Computed values

Au5Ag5Pd2 (space group C2/m) was studied in r²SCAN, where its crystallographic density Dx equals 14.21 g/cc, its E_compound − E_competing phases equals 4 meV/atom, its crystal binding energy relative to isolated atoms equals 3.41 eV per atom and its density of states at the Fermi level equals 0.25 per eV per atom. Within r²SCAN, the Ta3HfSi2 (001) surface (space group Cmmm) is found to have a surface energy per unit area of 2.79 J/m^2. PaLuO4 (space group R-3m) was studied in HSE06, where its theoretical Eg (direct) equals 5.00 eV and its crystallographic density Dx equals 10.32 g/cc. Rh2YK3Te6 (space group C2/m) was studied in r2SCAN+rVV10, where its atomic volume equals 30.1 Å³/atom.